We ran r2SCAN-L on a Ge atom occupying a Cd lattice site (GeCd) in Cu2CdSiS4 (Pmn2_1, #31) (substituted fraction x = 1/4) (remark: doubtful: it includes the strain energy of another functional's geometry) and found that its substitutional energy is 1.61 eV.

We ran PET-OMAD-S (machine-learned potential) on a neutral Tl monovacancy (VTl) in Tl2Hg3Se4 (C2/c, #15) (36-atom host supercell, chemical potentials taken from the elemental phases) and found that its E_f is 1.08 eV.

We ran DFT-PBEsol on a SrSnS2(010) slab (P2_1/m, #11) (6.2 Å thick) and found that its average distance from each atom to its closest neighbor is 2.614 angstrom, its slab thickness between the outermost nuclei is 4.637 angstrom and its closest atom–atom distance is 2.417 angstrom.

We ran rVV10 on a two-dimensional crystal of Ti2ZrMoTe8 (P2/m, #10) (2-layer-thick film) (remark: not the ground state) and found that its net magnetization is 0.11 Bohr magnetons per atom.

When a Ge atom occupying a Si lattice site (GeSi) in LaAuZn2Si (C2, #5) (substituted fraction x = 1/5) is calculated with SevenNet-0 (machine-learned potential), the substitutional energy is 0.01 eV.

We ran hybrid DFT (HSE06) on an Ag atom occupying a Cu lattice site (AgCu) (site 3 of 3) in NiCu2Zn3 (P-3m1, #164) (substituted fraction x = 1/12) and found that its density of states within about 0.4 eV of the Fermi energy is 0.265 states/eV per atom.

When a Zr3C2O(010) slab (C2/m, #12) (9.8 Å thick) is calculated with hybrid DFT (HSE06) (remark: doubtful: it includes the strain energy of another functional's geometry), the specific surface energy is 2.41 J/m².

When a RhNi3(111) slab (Pm-3m, #221) (8.2 Å thick) is calculated with r2SCAN+rVV10 (remark: doubtful), the specific surface energy is 2.35 J/m².

We ran rev-vdW-DF2 on V2Ta3Nb2C7 (R3m, #160) (remark: doubtful: it includes the strain energy of another functional's geometry) and found that its E_f is -0.64 eV per atom.

We ran HISS+SOC on a film, in (110) orientation, of Cs2RbScF6 (about 13 Å thick, orientation given in the ordered crystal's axes, with hydrogen in place of the outermost fluorine) and found that its electron affinity is 1.20 eV.

We ran rev-vdW-DF2 on a sheet of HfSn2S6 (C2/m) (1 layer) and found that its ionization potential is 6.77 eV.

When a neutral Pd monovacancy (VPd) (next to 3 Au and 9 Pd) in ZrPd6Au2 (C2/m, #12) (36-atom host supercell, chemical potentials taken from the elemental phases) is calculated with r2SCAN+SOC (remark: doubtful: it includes the strain energy of another functional's geometry), the E_f is 1.40 eV.

When an AlP3(10-11) slab (R-3m, #166) (10.2 Å thick) is calculated with DFT-PBEsol, the specific surface energy is 0.58 J/m².

We ran DFT-PBEsol on TiCr2Pt9 (P4/mmm, #123) and found that its a-axis length is 3.878 angstrom and its lattice parameter c is 11.62 angstrom.

We ran WC on InBP2 (P3m1, #156) and found that its density of states within about 0.4 eV of the Fermi energy is 0.132 states/eV per atom.

When Hf4ZrC5 (I4/m) is calculated with DFT-PBEsol, the density of states within about 0.2 eV of the Fermi energy is 0.138 states/eV per atom.